orthorhombic ScBeZn in Imma, #74 was studied in PBEsol, where its ω_ln equals 21.6 meV, its λ_L (clean limit) equals 61 nm, its clean-limit coherence length equals 181 nm, its spread of SC gap Δ(k) over the FS equals 58 % and its λ × mean-squared phonon energy equals 364 meV². rhombohedral SrSn2 in R-3m, #166 was studied in PBEsol, where its ω_ln equals 9.3 meV and its λ × mean-squared phonon energy equals 17 meV². SrAu in Cmcm was studied in PBEsol, where its ω_ln equals 8.4 meV and its λ × mean-squared phonon energy equals 25 meV². Within PBEsol, tetragonal NaGaSi in P4/nmm, #129 is found to have an ω_ln of 7.6 meV, a λ_L (clean limit) of 65 nm, a clean-limit coherence length of 2101 nm and a λ × mean-squared phonon energy of 148 meV². tetragonal Hf2Ta5In in P4/mmm, #123 was studied in PBEsol, where its ω_ln equals 11.5 meV, its λ_L (clean limit) equals 51 nm, its clean-limit coherence length equals 47 nm, its spread of SC gap Δ(k) over the FS equals 41 % and its λ × mean-squared phonon energy equals 160 meV². hexagonal TiNbC2 in P63/mmc, #194 was studied in PBEsol, where its ω_ln equals 31.8 meV, its λ_L (clean limit) equals 71 nm, its clean-limit coherence length equals 11 nm, its spread of SC gap Δ(k) over the FS equals 17 % and its λ × mean-squared phonon energy equals 1790 meV². Within PBEsol, trigonal BaSr2 in P-3m1, #164 is found to have an ω_ln of 5.3 meV and a λ × mean-squared phonon energy of 9 meV². orthorhombic BaPtIn2 in Cmcm, #63 was studied in PBEsol, where its ω_ln equals 8.5 meV and its λ × mean-squared phonon energy equals 36 meV². Within PBEsol, cubic LiMg2Pt in Fm-3m, #225 is found to have an ω_ln of 14.5 meV and a λ × mean-squared phonon energy of 149 meV². Within PBEsol, tetragonal Ac2RhTl4In4 in P4/mmm, #123 is found to have an ω_ln of 6.8 meV, a λ_L (clean limit) of 55 nm, a clean-limit coherence length of 5008 nm and a λ × mean-squared phonon energy of 31 meV². Within PBEsol, cubic NaInSn6 in Fm-3m, #225 is found to have an ω_ln of 6.5 meV, a λ_L (clean limit) of 41 nm, a clean-limit coherence length of 68 nm, a spread of SC gap Δ(k) over the FS of 33 % and a λ × mean-squared phonon energy of 83 meV². Within PBEsol, orthorhombic BaPdTlBi in Cmcm, #63 is found to have an ω_ln of 3.9 meV, a λ_L (clean limit) of 81 nm, a clean-limit coherence length of 238 nm, a spread of SC gap Δ(k) over the FS of 37 % and a λ × mean-squared phonon energy of 34 meV². Within PBEsol, A15 Mo3Pt in Pm-3n, #223 is found to have an ω_ln of 11.2 meV, a λ_L (clean limit) of 56 nm, a clean-limit coherence length of 31 nm, a spread of SC gap Δ(k) over the FS of 80 % and a λ × mean-squared phonon energy of 227 meV². tetragonal Hf2Nb5Ag in P4/mmm, #123 was studied in PBEsol, where its ω_ln equals 14.0 meV, its λ_L (clean limit) equals 54 nm, its clean-limit coherence length equals 42 nm, its spread of SC gap Δ(k) over the FS equals 56 % and its λ × mean-squared phonon energy equals 256 meV². Within PBEsol, LiPdH in P4/mmm is found to have an ω_ln of 40.2 meV and a λ × mean-squared phonon energy of 1111 meV². BaSn in Cmcm was studied in PBEsol, where its ω_ln equals 8.1 meV and its λ × mean-squared phonon energy equals 18 meV². Within PBEsol, tetragonal Lu2AuN2 in I4/mmm, #139 is found to have an ω_ln of 20.9 meV and a λ × mean-squared phonon energy of 324 meV². Within PBEsol, NaAgPb5 in P4/mmm is found to have an ω_ln of 5.4 meV, a λ_L (clean limit) of 49 nm, a clean-limit coherence length of 1032 nm and a λ × mean-squared phonon energy of 27 meV². orthorhombic ZrGe3 in Cmcm, #63 was studied in PBEsol, where its ω_ln equals 17.0 meV, its λ_L (clean limit) equals 57 nm, its clean-limit coherence length equals 3556 nm and its λ × mean-squared phonon energy equals 141 meV². Within PBEsol, orthorhombic YTe3 (yttrium tritelluride) in Cmcm, #63 is found to have an ω_ln of 11.9 meV, a λ_L (clean limit) of 39 nm, a clean-limit coherence length of 12623 nm and a λ × mean-squared phonon energy of 62 meV². ThSb2 in P4/nmm was studied in PBEsol, where its ω_ln equals 11.1 meV and its λ × mean-squared phonon energy equals 43 meV². orthorhombic BaPtCd2 in Cmcm, #63 was studied in PBEsol, where its ω_ln equals 8.4 meV, its λ_L (clean limit) equals 59 nm, its clean-limit coherence length equals 3115 nm and its λ × mean-squared phonon energy equals 39 meV². Within PBEsol, tetragonal PdAu3 in I4/mmm, #139 is found to have an ω_ln of 10.4 meV and a λ × mean-squared phonon energy of 18 meV². LiNiAl5 in P4/mmm was studied in PBEsol, where its ω_ln equals 21.7 meV and its λ × mean-squared phonon energy equals 267 meV².